First-principles data

- monoclinic HfO2 (space group P21/c, monoclinic), calcium-niobium pair (CaHf–NbHf), charge -2, spin 1/2, about C1 symmetry, nucleus: Hf with 7 O at 2.05 to 2.24 Å, 3.41 Å from the atom with the most spin: DD-PBE0 on HSE06 geometries (remark: hardly checked against measurements for such a metal; the isotropic part lacks core polarization) A_iso(¹⁷⁷Hf) 15.3 MHz, axial part (A∥ − A_iso)/2 of the ¹⁷⁷Hf hyperfine tensor 0.32 MHz